Simulation summary

When IrSn4 (Ccce) (-2.4% biaxial strain in the (010) plane) is calculated with TM (remark: doubtful), the near-Fermi-level density of states (DOS, window half-width ≈ 0.2 eV) is 0.310 states/eV per atom.
We ran vdW-DF-cx on Cu7Cd (Fm-3m) (-0.75% uniaxial strain along [001]) and found that its near-Fermi-level density of states (DOS, window half-width ≈ 0.2 eV) is 0.312 states/eV per atom.
When V2Ti2C3 (R3m) ((0001) in-plane biaxial strain of +2%, no out-of-plane cell relaxation) is calculated with GGA-PBEsol, the near-Fermi-level density of states (DOS, window half-width ≈ 0.2 eV) is 0.527 states/eV per atom, the ΔE vs. the undeformed cell is 12.79 meV atom⁻¹ and the mean in-plane stress (negative in compression) is 9.841 GPa.
When ZrPd3SSe4 (P3m1) is calculated with rev-vdW-DF2, the near-Fermi-level density of states (DOS, window half-width ≈ 0.2 eV) is 0.625 states/eV per atom.
We ran LDA on VCu6In (P4/mmm) (on the lattice of VPd6In) and found that its near-Fermi-level density of states (DOS, window half-width ≈ 0.2 eV) is 0.696 states/eV per atom, its spin polarization ratio near the Fermi energy is 27.07 % and its max. atomic spin moment m_s is 1.679 μ_B.
We ran r²SCAN on V8Au (I4/mmm) and found that its near-Fermi-level density of states (DOS, window half-width ≈ 0.2 eV) is 0.951 states/eV per atom.
We ran mBEEF on PdIrRu4Ge2 (P-4m2) and found that its near-Fermi-level density of states (DOS, window half-width ≈ 0.2 eV) is 0.502 states/eV per atom.
When Ga2In4PtLa (P4/mmm) ((001)-plane biaxial strain: +1.5%) is calculated with GGA-PBEsol, the near-Fermi-level density of states (DOS, window half-width ≈ 0.2 eV) is 0.323 states/eV per atom, the ΔE vs. the undeformed cell is 3.405 meV atom⁻¹ and the mean in-plane stress (negative in compression) is 1.590 GPa.
When Fe5Ga2Si (I4/mmm) (-0.75% biaxial strain in the (001) plane) is calculated with GGA-PBEsol, the near-Fermi-level density of states (DOS, window half-width ≈ 0.2 eV) is 0.712 states/eV per atom, the spin polarization ratio near the Fermi energy is 51.06 %, the max. atomic spin moment m_s is 2.114 μ_B, the magnetocrystalline anisotropy energy (MAE, easy axis positive) is 0.029 meV atom⁻¹, the MAE density (easy axis if positive) is 0.426 MJ/m³ and the μ_orb of the most magnetic element is 0.004 μ_B.
When TiCoCuNi (F-43m) (on the lattice of TiCoCuAl) is calculated with r²SCAN (remark: doubtful), the near-Fermi-level density of states (DOS, window half-width ≈ 0.2 eV) is 0.812 states/eV per atom, the mean Fermi velocity ⟨v_F⟩ is 3.408 10⁵ m/s, the spin polarization ratio near the Fermi energy is -8.16 %, the C11 is 135.5 GPa, the C12 is 145.4 GPa and the C44 is 106.4 GPa.
We ran PBEsol+SOC on AuV (P4/mmm) (+3% strain applied along the [001] axis) and found that its near-Fermi-level density of states (DOS, window half-width ≈ 0.2 eV) is 1.174 states/eV per atom and its mean Fermi velocity ⟨v_F⟩ is 3.426 10⁵ m/s.
We ran GGA-PBEsol on Ni2SSe2 (R-3m) and found that its near-Fermi-level density of states (DOS, window half-width ≈ 0.2 eV) is 0.623 states/eV per atom.
When ErTlS2 (R-3m) is calculated with PBEsol+SOC, the near-Fermi-level density of states (DOS, window half-width ≈ 0.2 eV) is 1.297 states/eV per atom, the max. atomic spin moment m_s is 2.559 μ_B and the largest single-atom μ_orb (magnitude) is 3.900 μ_B.
When InAu2AgSb2 (P-4m2) is calculated with LDA, the near-Fermi-level density of states (DOS, window half-width ≈ 0.2 eV) is 0.342 states/eV per atom.
When SnCu2Te3 (Imm2) (at a pressure of 1 GPa) is calculated with v2-sregTM, the near-Fermi-level density of states (DOS, window half-width ≈ 0.2 eV) is 0.096 states/eV per atom.
We ran HISS on Sc4As3S (Cmmm) and found that its near-Fermi-level density of states (DOS, window half-width ≈ 0.2 eV) is 0.182 states/eV per atom.
When CuInSb (F-43m) is calculated with OFR2, the near-Fermi-level density of states (DOS, window half-width ≈ 0.2 eV) is 0.422 states/eV per atom.
When CaPt2ZnGa (P4/nmm) is calculated with r2SCAN-L, the near-Fermi-level density of states (DOS, window half-width ≈ 0.2 eV) is 0.363 states/eV per atom.
We ran r²SCAN on CoTaScSi2 (C2/m) ((010)-plane biaxial strain: +2%) and found that its near-Fermi-level density of states (DOS, window half-width ≈ 0.2 eV) is 0.654 states/eV per atom, its ΔE vs. the undeformed cell is 10.63 meV atom⁻¹ and its mean in-plane stress (negative in compression) is 5.398 GPa.
When Co3BSn (Pm-3m) (+1.5% shear, axes [001] and [110]) is calculated with r²SCAN, the near-Fermi-level density of states (DOS, window half-width ≈ 0.2 eV) is 0.681 states/eV per atom, the ΔE vs. the undeformed cell is 0.551 meV atom⁻¹ and the shearing stress is 1.046 GPa.
When TaRu (P4/mmm) is calculated with r²SCAN, the near-Fermi-level density of states (DOS, window half-width ≈ 0.2 eV) is 0.926 states/eV per atom and the mean Fermi velocity ⟨v_F⟩ is 5.089 10⁵ m/s.
When SnCoNb (P-62m) is calculated with r²SCAN (remark: doubtful: the average over energy may be far from the value at the Fermi level itself, and can even change the other way), the near-Fermi-level density of states (DOS, window half-width ≈ 0.2 eV) is 0.719 states/eV per atom.
We ran PBEsol+SOC on CoAgAl (P3m1) and found that its near-Fermi-level density of states (DOS, window half-width ≈ 0.2 eV) is 0.676 states/eV per atom, its max. atomic spin moment m_s is 1.790 μ_B and its largest single-atom μ_orb (magnitude) is 0.127 μ_B.
We ran rSCAN on TaZrK2S6 (Fm-3m) and found that its near-Fermi-level density of states (DOS, window half-width ≈ 0.2 eV) is 0.365 states/eV per atom.